DFT results

formula	system	functional	remark	mean electronic dielectric constant
cation–anion codoped Pca2₁ ZrO2 (Al on 6.25% of cation sites, Cl on 3.12% of anion sites)	0 GPa, Zr30Al2O62Cl2 quasirandom supercell, single configuration	r2SCAN	not checked against measurements	4.92
Tb-doped tetragonal (P42/nmc) ZrO2 with Tb on 18.8% of cation sites and compensating vacancies on 4.69% of O sites	0 GPa, Zr26Tb6O61 quasirandom supercell, single configuration	HSE06	not checked against measurements; the tetragonal cell is distorted, and is tetragonal only on average; nearer to cubic than to tetragonal	4.54
monoclinic P21/c structure of ZrO2 doped with aluminum on 12.5% of the cation sites, compensated by vacancies on 3.12% of the O sites, the dopants being clustered on neighbouring sites	Zr28Al4O62 supercell, zero stress	LDA	not checked against measurements	5.04
polar orthorhombic (Pca21) HfO2 with Y on 6.25% of the cation sites and P on 6.25% of the cation sites	0 GPa, Hf28Y2P2O64 quasirandom supercell, single configuration	LDA	not checked against measurements	4.94
Hf0.5Zr0.5O2:Tb (Pca2₁, 6.25% cation-site substitution, 1.56% of O sites vacant for charge balance)	0 GPa, Hf15Zr15Tb2O63 quasirandom supercell, single configuration	LDA	not checked against measurements	5.26
P21/c monoclinic phase of HfO2 with La dopants on 3.12% of cation sites and P co-dopants on 3.12%	0 GPa, Hf30LaPO64 quasirandom supercell, single configuration	PBEsol	not checked against measurements	4.83
tetragonal (P42/nmc) HfO2 with Sc on 3.12% of the cation sites and V on 3.12% of the cation sites	stress-free, one quasi-random Hf30ScVO64 cell	r2SCAN	not checked against measurements; the tetragonal cell is distorted, and is tetragonal only on average; the cell is held, and may deform if free	4.75
Tb-doped tetragonal (P42/nmc) ZrO2 with Tb on 12.5% of cation sites and compensating vacancies on 3.12% of O sites	0 GPa, Zr28Tb4O62 quasirandom supercell, single configuration	r2SCAN	not checked against measurements; the tetragonal cell is distorted, and is tetragonal only on average	4.94
Sc-doped tetragonal (P42/nmc) ZrO2 with Sc on 12.5% of cation sites and compensating vacancies on 3.12% of O sites	-2% biaxial strain relative to the polar phase's (111) plane, lowest-energy orientation for this phase, one Zr28Sc4O62 SQS cell	PBEsol	not checked against measurements	5.44
P21/c monoclinic phase of HfO2 with Ca dopants on 6.25% of cation sites and Nb co-dopants on 12.5%	0 GPa, Hf26Nb4Ca2O64 quasirandom supercell, single configuration	PBEsol	not checked against measurements	5.13
Hf0.25Zr0.75O2:Gd (Pca2₁, 6.25% cation-site substitution, 1.56% of O sites vacant for charge balance)	0 GPa, Zr23Hf7Gd2O63 quasirandom supercell, single configuration	HSE06	not checked against measurements	4.56
P21/c monoclinic phase of ZrO2 with La dopants on 3.12% of cation sites and V co-dopants on 3.12%	0 GPa, Zr30LaVO64 quasirandom supercell, single configuration	HSE06	not checked against measurements	4.56
cation–anion codoped Pca2₁ HfO2 (V on 12.5% of cation sites, N on 6.25% of anion sites)	0 GPa, Hf28V4O60N4 quasirandom supercell, single configuration	HSE06	not checked against measurements	4.65
tetragonal HfO2 (P42/nmc) with anion-sublattice substitution of 3.12% N and 3.12% H	Hf32O60N2H2 supercell, zero stress	r2SCAN+rVV10	not checked against measurements	4.90
tetragonal (P42/nmc) HfO2 with Si on 3.12% of the cation sites and Ce on 3.12% of the cation sites	stress-free, one quasi-random Hf30SiCeO64 cell	HSE06	not checked against measurements; the tetragonal cell is distorted, and is tetragonal only on average	4.41